The (100) surface of Zn3Sb2 in C2/m (ending in Zn over Sb) was studied in r2SCAN+rVV10, where its displacement of surface zinc atoms away from the middle of the slab equals -0.29 Å.
The (021) surface of Cs2CoO3 in Cmce (ending in Cs over O (out of CoO), Cs, O, Co (out of CoO), O and 2 O) was studied in r2SCAN+U, where its displacement of surface cesium atoms away from the middle of the slab equals -0.08 Å.
BaY2Si2O7F2(0 1 0) surface in P-1, no. 2 (outermost layer F, subsurface O) was studied in r²SCAN, where its displacement of surface fluorine atoms away from the middle of the slab equals -0.11 Å.
Within r2SCAN+rVV10, TlGdTe2(10-14) surface in R-3m, no. 166 (outermost layer Te, subsurface TlGd) is found to have a displacement of surface tellurium atoms away from the middle of the slab of 0.04 Å.
Cs2GeSe3(2 0 -1) surface in C2/m, no. 12 (outermost layer Cs, subsurface Se) was studied in r2SCAN+rVV10, where its displacement of surface cesium atoms away from the middle of the slab equals -0.56 Å.
NdZnSn(0001) surface in P63/mmc, no. 194 (outermost layer half a plane of Nd, subsurface Sn) was studied in r²SCAN, where its displacement of surface neodymium atoms away from the middle of the slab equals -0.44 Å.
AgGaSe2(1 0 0) surface in Pmn21, no. 31 (outermost layer AgGaSe2, subsurface AgGaSe2) was studied in r2SCAN+rVV10, where its displacement of surface silver atoms away from the middle of the slab equals -0.61 Å and its displacement of surface gallium atoms away from the middle of the slab equals -0.60 Å.
ThOTe(0 0 1) surface in P4/nmm, no. 129 (outermost layer Te, subsurface Th) was studied in r²SCAN, where its displacement of surface tellurium atoms away from the middle of the slab equals 0.00 Å.
Th3Si2(2 0 1) surface in P4/mbm, no. 127 (outermost layer Si, subsurface Th) was studied in r²SCAN, where its displacement of surface silicon atoms away from the middle of the slab equals -0.17 Å.
Sn4Te5(0001) surface in P-3m1, no. 164 (outermost layer Te, subsurface Sn) was studied in r2SCAN+rVV10, where its displacement of surface tellurium atoms away from the middle of the slab equals -0.02 Å.
The (01-12) surface of SrMo2(PO4)3 in R-3c (ending in half a plane of Sr over O) was studied in r²SCAN, where its displacement of surface strontium atoms away from the middle of the slab equals -0.80 Å.
Within r²SCAN, RhZn5(1 0 3) surface in Immm, no. 71 (outermost layer RhZn5, subsurface RhZn5) is found to have a displacement of surface rhodium atoms away from the middle of the slab of -0.24 Å.
Within r2SCAN+rVV10, Zn2P2Se6(10-14) surface in R-3, no. 148 (outermost layer Se (out of ZnSe2), subsurface ZnSe (out of ZnSe2) and P) is found to have a displacement of surface selenium atoms away from the middle of the slab of -0.02 Å.
ZrCoIrIn(1 0 0) surface in F-43m, no. 216 (outermost layer half a plane of CoIr, subsurface ZrIn) was studied in r²SCAN, where its displacement of surface cobalt atoms away from the middle of the slab equals -0.33 Å and its displacement of surface iridium atoms away from the middle of the slab equals -0.30 Å.
Sr2PtIrO6(3 1 -1) surface in C2/m, no. 12 (outermost layer O, subsurface O, O and Sr) was studied in r²SCAN, where its displacement of surface oxygen atoms away from the middle of the slab equals -0.10 Å.
Ca3Ga2N4(1 0 0) surface in C2/c, no. 15 (outermost layer half a plane of Ca, subsurface CaN) was studied in r²SCAN, where its displacement of surface calcium atoms away from the middle of the slab equals -0.12 Å.